Crystal	Space group	System	Functional	Remark	Result
Ge(100)-(2×1), with one OH and one H on each dimer, and every OH on the same side of the row	-	band of the C-C stretch of CH3 bonded to C (mixed with the N-C stretch of CH3 bonded to N; N-C stretch of CH2 bonded to C and N; the 2nd highest in wavenumber of 3 such; one mode per cell) at the reacting site after the step O-H* + Hf(NEtMe)4 → O-Hf(NEtMe)3* + HNEtMe, 1.3 nm² cell	DFT-PBEsol	not checked against measurements; the product may have lower forms	infrared intensity per cell for polarization perpendicular to the surface 7.8 km/mol
single Mg adatom at a square-microfacet (A-type) step on the Au(111) surface	-	-	transition-state theory on RPBE with r²SCAN+rVV10's prefactor	the same calculation in r2SCAN+rVV10 missed its lab check on barriers; the adatom is metastable, as it's lower once it enters or rearranges the surface	adatom jump rate per path on the terrace at 25 °C 7.9e+10 s⁻¹
NH3 adsorbed on Mo(321) precovered with 1.8 acac per nm²	-	1.67 nm² cell, acac: acetylacetonate	rev-vdW-DF2	this method missed its lab check on clean surfaces; the layer has a lower arrangement that the search missed	adsorption energy E_ads (negative = bound) -1.16 eV
wurtzite GaN	P63mc	Os on Ga's site, in its lowest form at each charge	hybrid DFT (HSE06)	not checked against measurements	relaxation volume ΔV_rel of the +2 charge state, Fermi energy at the valence band edge 5.1 Å³; V_rel (q = +2, EF = CBM) 17.3 Å³; sensitivity of the defect formation energy to biaxial tensile strain in the (001) plane, charge state +2, electron chemical potential at the VBM -171 meV/%; strain derivative of the defect formation energy for uniaxial stress along [100] (tensile strain positive), charge state +2, EF at the VBM, minimum over defect orientations -63 meV/%; max ∂E_form/∂ε for [100] uniaxial stress, tension positive, maximum taken over orientations, charge state q = +2, εF = VBM -55 meV/%
polar orthorhombic (Pca21) ZrO2 with Ge on 3.12% of the cation sites and Ce on 3.12% of the cation sites	-	stress-free, one quasi-random Zr30GeCeO64 cell	DFT-PBEsol	not checked against measurements	VRH bulk modulus 200 GPa; Hill shear modulus, GH 96 GPa
reaction Ru(Me-amd)2(CO)2* → Ru(CH3NC(CH3)NCH2)(Me-amd)(CO)2* + H* on Ru(0001) precovered with 1.9 Me-amd per nm²	-	1.59 nm² cell, Me-amd: N,N'-dimethylacetamidinate	optB88-vdW//rev-vdW-DF2	the same calculation in rev-vdW-DF2 missed its lab check on clean surfaces' barriers	intrinsic activation energy of the surface step, from the adsorbed reactant 0.51 eV; TS energy vs. gas-phase reactant -3.09 eV
reaction 2 [AlH(CH3)2]2(g) + 1/3 [CuI]3(g) → CuAl(s) + 2 Al(CH3)3(g) + Al(CH3)2I(g) + 2 H2(g)	-	-	ωB97M-V with measured sublimation enthalpies and rev-vdW-DF2's formation energy of the solid	this method missed its lab check	ΔH_298K for the reaction 0.02 eV
clean (100) facet of TiN	-	ordered monolayer of the alcohol C8H18O (R-OH → RO* + ½ H2, R = octyl)	optB88-vdW on rev-vdW-DF2 geometries	not checked against measurements; a small difference, which magnifies errors	incremental reaction energy per added molecule (3.20 → 3.74 nm⁻², negative if exothermic) -2.9 eV; incremental reaction energy per added molecule (3.74 → 4.48 nm⁻², negative if exothermic) -2.2 eV
hydroxylated anatase TiO2(001) with 4.7×10¹⁴ cm⁻² terminal OH groups	-	reaction O-H* + Sn(NMe2)4 → O-Sn(NMe2)3* + HNMe2 (first ligand exchange), surface supercell of 1.28 nm²	r²SCAN+rVV10	this method missed its lab check on barriers; a barrierless path may exist; a higher saddle may lie on the way; the saddle covers only a later part of the step	activation energy from the start of the reaction path 0.09 eV; TS energy vs. separated reactants -1.65 eV
monoclinic zirconia	-	point defect Cd_Zr, total spin moment of 0 μB in the 0 charge state and 1 μB in the -1 charge state	DD-r²SCAN	one charge is never the lowest (negative U)	mass-weighted structural difference ΔQ = (Σ mi ΔR_i²)^½ between charge states 0 and -1 4.12 amu^½ Å; largest atom displacement on changing charge state, 0/-1 0.70 Å
3C-silicon carbide	F-43m, cubic	B_C-B_C complex, 3C polytype, charge +1, spin 1/2, about Cs symmetry, nucleus: Si with 2 C at 1.83 to 1.84 Å and 2 B at 1.98 Å, 1.98 Å from the atom with the most spin	r²SCAN on HSE06 geometries	probably depends on the cell's size	Voronoi spin population of the atom 0.001 electrons
gas-phase oxidative addition MoCp2 + H2O → MoHCp2(OH)	-	-	ωB97M-V//ωB97X-D3(BJ)	this method missed its lab check on transition metals' reaction enthalpies	reaction free energy ΔG at 100 °C and 1 bar -0.1 kJ/mol; reaction free energy ΔG at 200 °C and 1 bar 16.3 kJ/mol; reaction free energy ΔG at 300 °C and 1 bar 32.5 kJ/mol
bimolecular gas-phase exchange WH(CH3)5 + AlH3 → WH2(CH3)4 + AlH2(CH3)	-	-	ωB97X-D3(BJ)	-	r_W–H (new bond in product 1) 1.68 Å; Mayer bond order (MBO) of the newly formed W–H bond in the first product 0.92; Hirshfeld charge q(W) in the first product 0.54 e; length of the newly formed Al–C bond in the second product 1.95 Å; MBO of the newly formed Al–C bond in product 2 1.07; Hirshfeld (stockholder) charge on the second product's Al atom 0.52 e
adsorbed Cl atom on RuAl(110) with mixed Al–Ru termination	-	-	r²SCAN+rVV10//rev-vdW-DF2	the same calculation in rev-vdW-DF2 missed its lab check; the slab's lower magnetic state isn't used	adsorption energy E_ads (negative = bound) -3.81 eV; ΔE_form (ref. HCl(g) and H2(g)) -1.55 eV
Ir growth on Ir(211) by thermal ALD with alternating Ir(C2H4)2Cp and O2 pulses	-	doses: 10 Pa for 2 s then 100 Pa for 10 s, with 5 s purges	a mean-field microkinetic model on rev-vdW-DF2 (worse than guessing on published processes)	this model missed its lab check; every site acts as a step edge in the model; the precursor already loosens a ligand as it lands; the model has no sink for the precursor's carbon, so any that stays limits growth; crowding rests on a rough rule; self-limited growth	net areal density of Ir atoms added per cycle at 300 °C 11 atoms/nm²
4-layer stack of GaS in AbbA CaaC BccB CbbC stacking	-	anion positions in capital letters, lowest atomic plane first	r²SCAN+rVV10	not checked against measurements	difference in mean electrostatic potential at the atomic sites (layer 2 minus layer 1, counted from the bottom) 16.6 mV; interlayer electron transfer from layer 1 up to layer 2 -0.53 ×10¹² cm⁻²; difference in mean electrostatic potential at the atomic sites (layer 3 minus layer 2, counted from the bottom) 11.0 mV; interlayer electron transfer from layer 2 up to layer 3 -0.52 ×10¹² cm⁻²; difference in mean electrostatic potential at the atomic sites (layer 4 minus layer 3, counted from the bottom) -6.3 mV; interlayer electron transfer from layer 3 up to layer 4 0.03 ×10¹² cm⁻²
gas-phase conversion of HfF4 to Hf(OOH)F3 via protonolysis by H2O2 with release of HF	-	-	ωB97M-V//ωB97X-D3(BJ)	this method missed its lab check on transition metals' reaction enthalpies	enthalpy change of the reaction at 298 K 28.5 kJ/mol; reaction free energy ΔG at 100 °C and 1 bar 29.9 kJ/mol; reaction free energy ΔG at 200 °C and 1 bar 30.4 kJ/mol; reaction free energy ΔG at 300 °C and 1 bar 30.7 kJ/mol; reaction free energy ΔG at 400 °C and 1 bar 30.9 kJ/mol
a-In–Ga–Zn–O with cation ratio In:Ga:Zn = 3:1:1	-	In atom (bonded to 5 O at 2.10 to 2.17 Å), melt-quench model no. 5, without defects	r²SCAN with semicore states	such values missed their lab check, which had only other elements; a learned potential made the glass	C_Q(¹¹⁵In) 228 MHz
zinc-blende InP	F-43m	Hf on In's site, charge +1, atom: In with 4 P at 2.55 to 2.60 Å, 4.2 Å from the defect	HSE06 ΔSCF on r²SCAN geometries	such values missed their lab check, which had only other elements; one k-point can split like atoms by about 0.3 eV	In 3d core-level shift relative to the perfect crystal 0.30 eV
trimethylsilylated α-cristobalite SiO2(101) (2.4 OSiMe3/nm², 2.4 OH/nm²)	-	band of the symmetric C-H stretch of CH3 bonded to Si (3 modes per cell) at the reacting site before the step O-H* + HfCl4 → O-HfCl3* + HCl, simulation cell of 1.6 nm²	r²SCAN+rVV10	not checked against measurements; one of several forms of this termination	infrared intensity per cell for polarization perpendicular to the surface 4.1 km/mol
bimolecular gas-phase exchange WH3(O)Cl + BH3 → WH4(O) + BH2Cl	-	-	collision-limit rate theory on PW6B95-D3(BJ)//ωB97X-D3(BJ)	not checked against measurements; no saddle was found, and the real rate may be far lower; the pair may be trapped as a complex	log10 of an upper bound on the high-pressure-limit rate coefficient in cm³ molecule⁻¹ s⁻¹ at 100 °C -21.8; log10 of an upper bound on the high-pressure-limit rate coefficient in cm³ molecule⁻¹ s⁻¹ at 200 °C -19.0; log10 of an upper bound on the high-pressure-limit rate coefficient in cm³ molecule⁻¹ s⁻¹ at 300 °C -17.1; log10 of an upper bound on the high-pressure-limit rate coefficient in cm³ molecule⁻¹ s⁻¹ at 400 °C -15.8
gas-phase HBr activation by RhCl3 through oxidative addition to yield RhHBrCl3	-	-	ωB97X-D3(BJ)	a species has a lower, rearranged form	q_Hirshfeld(Rh) in the product 0.40 e
tungsten disulfide (WS2)	-	W primary knock-on atom (PKA), 2H polytype, 6-fold S-coordinated, 150-atom supercell at 0 K, r2SCAN+rVV10 lattice constants, recoil along [1 -0.71 -0.29 -0.73], 24° from the nearest bond direction, impact parameter 1.0 Å to the S atom 2.2 Å ahead, single trajectory at a 18.8 eV recoil	RPBE on r²SCAN geometries	not checked against measurements	excess potential energy ΔE_pot over the pristine lattice at the trajectory's highest-energy snapshot 15.45 eV
a-In–Ga–Zn–O with cation ratio In:Ga:Zn = 3:1:2	-	O atom (neighbours Ga at 1.82 Å (which has 4 O), Zn at 1.91 Å (4 O), In at 2.13 Å (6 O)), pristine, quenched model 7, 1 eV broadening, energies calibrated against the measured ZnO peak	r²SCAN with a full core hole	not checked against measurements; a learned potential made the glass	cross section at the 1st of 2 maxima in the O K-edge NEXAFS spectrum 0.83 Mb; O K-edge XANES peak height (absolute cross section, 2nd of 2 peaks) 1.13 Mb
monoclinic HfO2(001) fluorinated with 7.6 bridging F/nm²	-	recoil ejection of Hf from the surface, kick 50° from the outward normal at a random open azimuth to the Hf atom, which has 4 Hf-O and 2 Hf-F bonds to the surface and lies 1.13 Å below the highest atom, 1.06 nm² cell at 0 K, one trajectory after a recoil of 36.23 eV, the departing fragment being the kicked atoms with any ligands that hung on them, less any that have broken away	r²SCAN molecular dynamics	may be off, as the trajectory didn't conserve energy well	restoring (binding) force on the ejecting fragment at 13.06 fs -0.21 eV/Å; restoring (binding) force on the ejecting fragment at 25.58 fs 2.86 eV/Å; restoring (binding) force on the ejecting fragment at 39.04 fs 5.37 eV/Å; restoring (binding) force on the ejecting fragment at 53.55 fs 4.03 eV/Å; restoring (binding) force on the ejecting fragment at 71.32 fs 6.70 eV/Å; restoring (binding) force on the ejecting fragment at 92.56 fs 3.24 eV/Å
amorphous Ga-Zn-O with Ga:Zn = 5:1	-	O atom (bonded to 3 Ga; 2.80 Å from the defect) at an O vacancy holding two H (charge +2; as one H on metal and a hydroxyl; the missing O was bonded to 3 Ga; nearest metals Ga at 1.8 Å, Ga at 2.0 Å, Ga at 2.2 Å, Ga at 3.1 Å and Zn at 3.6 Å)	LAK on r²SCAN geometries	such values missed their lab check; a learned potential made the glass	¹⁷O NMR quadrupolar coupling parameter C_Q 5.06 MHz
tungsten carbide (WC)	P-6m2, hexagonal	vacancy-mediated migration of Sb, C sublattice, paired with V_C, rich limits at the elemental references or the onset of spontaneous vacancy formation, other compounds not considered	PBEsol on r²SCAN geometries	the same calculation in r2SCAN missed its lab check; diffusion in real samples may be far faster	diffusion activation energy at the equilibrium vacancy concentration under W-rich conditions 5.92 eV; diffusion activation energy at the equilibrium vacancy concentration under C-rich conditions 6.41 eV
clean (010)-oriented NiSi surface (Pnma convention, b shorter than a and c)	-	C atom (bonded to H and 2 C; one of 2 alike) of intact adsorbed RuCp2, surface coverage 0.89 nm⁻²	r²SCAN+rVV10	the thin slab distorts; the surface is metastable, as it has a lower form; partly dissociated, with a bond stretched by over 18%	C–H bond length 1.08 Å; minimum bond distance r_min(C–C) 1.37 Å; maximum bond distance r_max(C–C) 1.44 Å; z coordinate relative to the highest non-hydrogen atom of the slab without adsorbate 3.1 Å
h-boron nitride	-	C_B-Mg_B complex, at the measured lattice, charge 0, C1 symmetry, local vibrational mode: the only one, mainly a stretch of N-C	RPBE	may lie within the host's longitudinal optical band	ω_harm 1583 cm-1
AlN(10-10) with 1 ML of OH on Al and 1 ML of H on N (1 ML = one per top-layer atom of that element)	-	surface Al atom (bonded to 3 N and O, and to F of the adsorbate; 1.6 Å below the adsorbate-free surface's top heavy atom) beside intact adsorbed WF6, surface coverage 1.08 nm⁻²	r²SCAN ΔSCF on r²SCAN+rVV10 geometries	its lab check passed, but had no case like this; the surface is metastable, as it has a lower form; partly dissociated, with a bond stretched by over 18%; its calibration, in a metal, may not carry over; at best metastable, as a reacted form is lower; a bond of the surface opens	BE(Al 2p3/2) relative to E_vac of the surface prior to adsorption (single-line experimental calibration) 79.26 eV
amorphous In-Ga-Zn oxide (In:Ga:Zn = 1:3:6)	-	O atom (bonded to 4 Zn; 2.75 Å from the defect) at an O vacancy with one H 2.5 Å away (charge -1; as H on metal; the missing O was bonded to 1 Ga and 2 Zn; the metals nearest to the vacant site are Zn at 1.3 Å, Ga at 1.7 Å, Ga at 2.8 Å, Zn at 2.9 Å and Zn at 3.4 Å)	HSE06 on r²SCAN geometries	such values missed their lab check; a learned potential made the glass; metals trap two of the electrons, and in HSE06 such forms are almost never as stable as charge +1	¹⁷O NMR quadrupolar coupling parameter C_Q 2.92 MHz
vanadium nitride (VN)	P-6m2, hexagonal	vacancy-mediated migration of Ir, on the N sublattice, in a pair with one N vacancy	DFT (r2SCAN)	-	QB(Ir, TS) from Bader charge analysis -0.99 e; Ir magnetic moment at the saddle point 0 Bohr magnetons; defect relaxation volume in the saddle-point configuration 19.5 Å³; minimum Ir-V distance at the transition state 2.19 Å; minimum Ir-N distance at the transition state 2.27 Å